[HSE06 fit to orders] FeMoF6 (#74), transition: Curie: mean-field Curie temperature from HSE06 energy mapping = 194 K, Weiss temperature θ from exchange constants fitted to HSE06 spin-configuration energies = -363 K
[HSE06 fit to orders] SrFe5OsO11 (#186), transition: Curie: mean-field Curie temperature from HSE06 energy mapping = 915 K, Weiss temperature θ from exchange constants fitted to HSE06 spin-configuration energies = -942 K, magnon band width W_mag (HSE06 fit to spin configurations) = 266 meV, spin-wave stiffness D from HSE06 energy mapping = 240 meV Å²